Calculated properties

| Formula | Case | Theory | Remark | Mean ICOHP of the intact back bonds to Al before the modification (surface Al bonded to 1 I of the added atoms) [eV] | Mean ICOHP of the intact back bonds to Al after the modification (surface Al bonded to 1 I of the added atoms) [eV] |
|---|---|---|---|---|---|
| I-covered Al(110) at a coverage of 4.4 I atoms/nm², starting from the clean surface | 0.90 nm² cell | r2SCAN+rVV10 | from a provisional projection | -2.21 | -2.09 |